Computed values

Task: estimate the r²SCAN result for Fe14AlSi (#123).
Answer: magnetisation 2.20 T and spin polarisation at Fermi level -36 %